First-principles data

Ba$_2$Fe$_3$LaO$_9$(10$\bar{1}$1) slab (P$\bar{3}$m1), terminated by a half layer of FeO$_2$, with O beneath; r2SCAN; work function: 3.99 eV
AsC$_2$Sc$_4$(001) slab (Cmcm), ScAs-terminated, with Sc beneath; r2SCAN; work function: 3.66 eV
PPtY(10$\bar{1}$1) slab (P$\bar{6}$m2), Pt-terminated, with Y beneath; r2SCAN; work function: 3.77 eV
AuLa$_2$Pd$_3$Sn$_2$(0001) slab (P3m1), terminated by a half layer of Au, with Sn beneath; r2SCAN; work function: 4.47 eV
Fe$_3$GaGe$_2$Zr$_3$(0001) slab (P$\bar{6}$2m), Zr$_3$Ga-terminated, with Fe$_3$Ge$_2$ beneath; r2SCAN; work function: 3.87 eV
NiAs-type MoN(0001) slab, N-terminated, with Mo beneath; r2SCAN; work function: 6.85 eV; vs experiment: MoN (phase not stated): work function 5.33 eV (capacitor top electrode material)
Ca$_7$Ni$_4$Sn$_{13}$(110) slab (P4/m), terminated by a half layer of Ca$_3$Sn, with Sn beneath; r2SCAN; work function: 3.20 eV
Tb4FeGa12 (Im-3m), (100) surface, ending in Tb4Ga2 over Ga; r2SCAN; work function: 3.00 eV
Ir$_3$Sc$_4$Zn(0001) slab (R$\bar{3}$m), Zn-terminated, with Sc beneath; r2SCAN; work function: 3.78 eV
Y2NiAs2 (P63/mmc), (0001) surface, ending in NiAs over Y; r2SCAN; work function: 5.31 eV
GeScSe$_5$Sr$_2$(001) slab (Cmc2$_1$), terminated by a half layer of Sr, with Se and Sr beneath; r2SCAN+rVV10; work function: 4.52 eV
Ga$_2$Zr(001) slab (Cmmm), Zr$_2$Ga-terminated, with 3 Ga beneath; r2SCAN; work function: 4.22 eV
In$_3$Sn$_3$Y$_{10}$(10$\bar{1}$1) slab (P$\bar{6}$2m), terminated by a half layer of YIn, with Y beneath; r2SCAN; work function: 3.24 eV
Bi$_2$F$_2$OSr$_2$Ti$_2$(103) slab (I4/mmm), terminated by a half layer of TiO, with Bi beneath; r2SCAN; work function: 3.15 eV
LaPd$_4$Sr(111) slab (F$\bar{4}$3m), Sr-terminated, with 3 Pd beneath; r2SCAN; work function: 2.33 eV
A15 SnZr$_3$(110) slab, Zr-terminated, with Zr and Zr beneath; r2SCAN; work function: 3.27 eV
Nb$_5$Si$_3$(001) slab (I4/mcm), terminated by a half layer of Si, with 2 Nb beneath; r2SCAN; work function: 4.28 eV
Rh2NdSi2 (I4/mmm), (001) surface, outermost layer Si, subsurface 2 Rh; r2SCAN; work function: 4.71 eV
Pt$_5$Ti$_3$(011) slab (Ibam), terminated by a half layer of Pt, with a half layer of Pt and Pt beneath; r2SCAN; work function: 4.83 eV
CdHg$_2$Te$_3$(001) slab (Cc), terminated by 3 Te, with Hg$_2$Cd beneath; r2SCAN+rVV10; work function: 6.04 eV
Y3Ir2PdIn2Sn (Amm2), (011) surface, ending in YPdIn over Sn; r2SCAN; work function: 3.66 eV
GaSi64 (P-43m), (110) surface, ending in half a plane of Si over 16 Si and 16 Si; r2SCAN; work function: 5.07 eV
La$_3$Pt$_4$(10$\bar{1}$1) slab (R$\bar{3}$), terminated by a half layer of Pt, with Pt and La beneath; r2SCAN; work function: 3.11 eV
rock-salt SYb(110) slab, SYb-terminated, with SYb beneath; r2SCAN; work function: 2.48 eV